Relaxed structures from a DFT study of these cases:
- tetrakis(dimethylamido)hafnium adsorbed on a full inhibitor layer of hexanethiol (bound by HexSH → C6H13S* + ½ H2; 6.1 per nm²) on bare W(110)
- the reaction Hf(NMe2)4 → C8H23HfN4* + H* (by C-H scission; Hf(NMe2)4 = tetrakis(dimethylamido)hafnium) at a full inhibitor layer of hexanethiol (bound by HexSH → C6H13S* + ½ H2; 6.1 per nm²) on bare W(110)
- the reaction [C6H13S]* + Hf(NMe2)4 → NMe2* + [C6H13S]Hf(NMe2)3 (Hf(NMe2)4 = tetrakis(dimethylamido)hafnium) at a full inhibitor layer of hexanethiol (bound by HexSH → C6H13S* + ½ H2; 6.1 per nm²) on bare W(110)
- the reaction Hf(NMe2)4 → Hf(NMe2)3* + NMe2* (Hf(NMe2)4 = tetrakis(dimethylamido)hafnium) at a full inhibitor layer of hexanethiol (bound by HexSH → C6H13S* + ½ H2; 6.1 per nm²) on bare W(110)
- tetrakis(dimethylamido)hafnium adsorbed on a full inhibitor layer of hexanethiol (bound by HexSH → C6H13S* + ½ H2; 6.1 per nm²), less one molecule per cell, on bare W(110)
- the reaction Hf(NMe2)4 → C8H23HfN4* + H* (by C-H scission; Hf(NMe2)4 = tetrakis(dimethylamido)hafnium) at a full inhibitor layer of hexanethiol (bound by HexSH → C6H13S* + ½ H2; 6.1 per nm²), less one molecule per cell, on bare W(110)
- the reaction [C6H13S]* + Hf(NMe2)4 → NMe2* + [C6H13S]Hf(NMe2)3 (Hf(NMe2)4 = tetrakis(dimethylamido)hafnium) at a full inhibitor layer of hexanethiol (bound by HexSH → C6H13S* + ½ H2; 6.1 per nm²), less one molecule per cell, on bare W(110)
- the reaction Hf(NMe2)4 → Hf(NMe2)3* + NMe2* (Hf(NMe2)4 = tetrakis(dimethylamido)hafnium) at a full inhibitor layer of hexanethiol (bound by HexSH → C6H13S* + ½ H2; 6.1 per nm²), less one molecule per cell, on bare W(110)

They can include metastable forms and reference structures, such as a clean host or a free molecule. Learned potentials proposed many of the starting structures, and made any amorphous part.

A slab (C62H141HfN4S9W84), relaxed in r2SCAN+rVV10 with the first 42 atoms held:
301
Lattice="12.9382 0 0 -5.9863 11.47 0 0 0 37.5" pbc="T T F"
W 3.862 0.273 6
W 11.586 0.819 6
W 6.373 1.365 6
W 1.159 1.912 6
W 8.883 2.458 6
W 3.669 3.004 6
W -1.545 3.55 6
W 6.179 4.096 6
W 0.965 4.643 6
W 8.69 5.189 6
W 3.476 5.735 6
W -1.738 6.281 6
W 5.986 6.827 6
W 0.772 7.374 6
W 8.497 7.92 6
W 3.283 8.466 6
W -1.931 9.012 6
W 5.793 9.558 6
W 0.579 10.104 6
W -4.635 10.651 6
W 3.09 11.197 6
W 0 0 8.235
W 7.724 0.546 8.235
W 2.51 1.092 8.235
W 10.235 1.639 8.235
W 5.021 2.185 8.235
W -0.193 2.731 8.235
W 7.531 3.277 8.235
W 2.317 3.823 8.235
W 10.042 4.37 8.235
W 4.828 4.916 8.235
W -0.386 5.462 8.235
W 7.338 6.008 8.235
W 2.124 6.554 8.235
W -3.09 7.101 8.235
W 4.635 7.647 8.235
W -0.579 8.193 8.235
W 7.145 8.739 8.235
W 1.931 9.285 8.235
W -3.283 9.832 8.235
W 4.441 10.378 8.235
W -0.772 10.924 8.235
W -1.751 6.289 10.444
W 5.992 6.82 10.449
W -1.926 9.011 10.449
W 0.57 10.105 10.446
W 3.857 0.275 10.452
W 11.59 0.836 10.475
W 6.383 1.364 10.453
W 1.179 1.923 10.483
W 8.88 2.455 10.474
W 3.682 2.998 10.45
W -1.541 3.548 10.505
W 6.178 4.1 10.456
W 0.962 4.645 10.491
W 8.698 5.184 10.457
W 3.475 5.729 10.501
W 0.767 7.372 10.497
W 8.487 7.933 10.452
W 3.28 8.465 10.482
W 5.779 9.549 10.491
W -4.633 10.658 10.466
W 3.089 11.191 10.497
W 7.718 0.544 12.621
W 2.525 1.084 12.636
W 5.034 2.19 12.619
W 10.016 4.381 12.621
W 4.831 4.916 12.627
W 7.348 6.018 12.625
W 2.131 6.572 12.611
W -3.09 7.122 12.633
W -0.585 8.188 12.624
W 7.158 8.739 12.622
W -3.265 9.83 12.644
W 4.489 10.456 12.628
W -0.777 10.936 12.627
W -0.19 2.683 12.672
W 7.531 3.288 12.657
W -5.941 11.465 12.664
W 10.236 1.664 12.798
W 2.36 3.805 12.775
W -0.421 5.503 12.752
W 4.674 7.647 12.771
W 1.907 9.322 12.762
S 3.612 9.028 14.448
S 3.526 2.4 14.517
S 1.258 5.145 14.468
S -2.288 5.854 14.532
S 5.807 6.235 14.51
S 0.095 9.661 14.508
S -4.845 10.139 14.485
S 8.264 1.945 14.554
S 11.566 2.41 14.748
H 11.543 0.139 15.633
H 6.386 0.959 15.734
H 7.927 8.061 15.723
H 3.496 0.367 15.81
H 5.645 4.215 15.822
H 8.709 5.215 15.793
H -1.711 8.684 15.772
C 11.925 1.093 16.007
C 7.42 1.168 16.025
H 1.989 1.278 16.006
C 3.078 1.359 16.007
C 9.777 5.143 16.022
H 4.173 5.193 15.962
C 5.266 5.226 15.998
H -0.199 7.789 16.016
C -0.644 8.789 15.993
H 6.511 9.108 15.988
C 7.604 9.08 15.959
H 0.073 1.021 16.087
H 10.064 4.09 16.059
H -0.275 4.382 16.12
H 3.565 7.351 16.135
H 2.063 8.287 16.093
C 3.151 8.36 16.126
H 7.937 0.214 16.167
H 1.231 3.455 16.15
C 0.813 4.464 16.152
C 7.538 2.064 17.246
H 6.809 2.879 17.178
H -3.158 6.912 17.249
H -3.613 9.55 17.155
C -4.707 9.621 17.229
H 3.236 10.199 17.245
H -0.892 10.546 17.198
H 10.213 1.379 17.27
C 11.299 1.513 17.326
C 3.607 1.99 17.279
H 4.703 2.001 17.252
H 8.521 2.55 17.253
H 3.296 3.041 17.327
C 1.281 5.262 17.344
H 2.372 5.363 17.339
H 6.896 5.805 17.263
C -2.756 5.892 17.277
C 5.8 5.853 17.272
H -1.664 6 17.301
H 0.875 6.28 17.306
H 5.55 6.921 17.29
C 3.628 9.176 17.305
H 4.72 9.263 17.284
C -0.367 9.584 17.254
H 0.701 9.831 17.307
H -4.936 10.689 17.319
H 11.465 2.589 17.468
H 8 7.836 18.429
H 3.425 0.209 18.486
C 11.846 0.789 18.55
H 2.028 1.258 18.54
C 3.125 1.264 18.53
H 5.5 4.12 18.523
H 8.64 5.055 18.539
H 4.168 5.248 18.54
C 5.264 5.19 18.537
C 9.73 5.18 18.548
H -0.262 7.869 18.546
H -1.843 8.608 18.489
C -0.772 8.841 18.521
H 6.648 8.94 18.514
C 7.744 8.902 18.483
H 5.679 11.18 18.471
H 8.085 0.475 18.581
H 6.37 0.819 18.575
H -0.004 0.916 18.583
C 7.356 1.298 18.553
H 1.209 3.534 18.628
H 10.143 4.163 18.551
H -0.27 4.472 18.611
C 0.824 4.563 18.625
H 3.563 7.484 18.633
H 2.088 8.423 18.609
C 3.182 8.513 18.607
H 8.51 2.673 19.738
H 10.158 1.162 19.827
C 11.243 1.326 19.84
C 3.637 1.891 19.819
H 4.734 1.89 19.813
C 7.54 2.166 19.791
H 6.791 2.967 19.795
H 6.899 5.738 19.826
C 5.804 5.82 19.815
C -2.784 5.899 19.822
H -1.696 6.046 19.813
H -3.219 6.906 19.836
H 5.589 6.897 19.811
H -3.543 9.446 19.758
C -4.64 9.505 19.767
C -0.451 9.607 19.798
H 0.613 9.881 19.806
H -4.879 10.575 19.795
H -1 10.558 19.804
H 11.383 2.415 19.87
H 3.341 2.949 19.856
C 1.253 5.261 19.907
H 2.345 5.364 19.92
H 0.859 6.285 19.919
C 3.629 9.242 19.866
H 4.724 9.324 19.869
H 3.25 10.272 19.853
H 3.398 0.116 21.006
H 7.988 7.767 20.999
H -0.225 7.876 21.046
H -1.84 8.532 21.036
C 7.764 8.839 21.027
H 6.67 8.909 21.032
H 8.22 0.599 21.089
C 11.824 0.719 21.108
H -0.032 0.896 21.127
H 6.493 0.852 21.141
H 2.048 1.219 21.102
C 3.144 1.181 21.072
C 7.452 1.384 21.095
H 1.186 3.499 21.136
H 5.436 4.117 21.075
H 10.201 4.151 21.063
H -0.297 4.429 21.138
H 8.67 4.989 21.08
C 5.238 5.194 21.083
C 9.754 5.152 21.087
H 4.146 5.288 21.072
H 3.555 7.517 21.142
H 2.077 8.448 21.12
C 3.169 8.542 21.14
C -0.783 8.82 21.058
H 5.71 11.101 21.082
C 0.795 4.524 21.16
H 4.809 1.773 22.32
C 7.623 2.262 22.328
H 8.557 2.825 22.278
H -3.528 9.37 22.337
C -4.618 9.45 22.305
C -0.483 9.577 22.342
H 10.107 1.134 22.355
C 11.188 1.283 22.368
C 3.716 1.77 22.352
H 6.811 2.989 22.412
H 6.876 5.698 22.416
C 5.79 5.812 22.36
C -2.78 5.863 22.372
H -1.699 6.021 22.41
H -3.257 6.844 22.448
H 5.571 6.883 22.405
C 3.599 9.258 22.413
H 0.569 9.876 22.39
H 3.2 10.276 22.446
H -4.867 10.513 22.376
H -1.083 10.489 22.414
H 11.371 2.359 22.452
H 3.391 2.806 22.489
C 1.227 5.208 22.451
H 2.316 5.266 22.521
H 0.844 6.232 22.501
H 4.688 9.334 22.477
H 3.415 1.204 23.237
H 7.636 1.675 23.248
H -0.697 8.97 23.225
H 7.925 8.954 23.195
H 11.576 0.81 23.27
H 0.863 4.672 23.33
H 5.361 5.345 23.25
H 9.874 5.286 23.256
H 3.249 8.734 23.305
H 0.945 1.592 23.674
H 5.95 0.444 24.184
H 6.874 10.87 24.473
C 1.078 1.821 24.744
H 4.963 2.727 24.721
H -2.821 9.668 24.711
H 1.934 2.498 24.824
H 0.181 2.372 25.068
C 5.796 0.206 25.247
H -0.34 10.597 25.326
H -3.658 8.266 25.385
H -1.886 8.356 25.442
N 1.285 0.63 25.537
C -2.809 8.948 25.542
C -5.847 11.215 25.494
H 6.731 0.455 25.774
N 4.668 0.922 25.797
C 4.865 2.356 25.753
H 12.169 0.243 25.869
H 7.264 10.329 26.111
H 4.022 2.881 26.216
H 5.774 2.658 26.297
Hf 2.957 0.173 26.617
N -2.884 9.632 26.818
H -3.742 8.029 27.895
C -2.888 8.722 27.937
H -1.976 8.107 27.964
H 0.662 1.363 28.401
N 2.725 0.999 28.459
H 4.789 0.832 28.829
H -2.95 9.277 28.874
C 1.514 1.503 29.07
C 3.879 1.197 29.315
H 1.591 2.577 29.299
H 4.033 2.261 29.553
H 1.293 0.988 30.016
H 3.773 0.662 30.27
